hydroxylated α-cristobalite SiO2(101) (4.9 OH/nm², single silanols), etch step (*NH)2(*O)SiF + HF(g) → (*NH)2SiF2 + *OH (HF breaking the Si-O back bond; NH in place of two of the site's O neighbours), 1.63 nm² cell by r2SCAN+rVV10 (remark: charges from the smooth valence density) → total Bader charge of the atoms that came from the gas (at the transition state) -0.11 e, total Bader charge of the atoms that came from the gas (with the products adsorbed) -0.17 e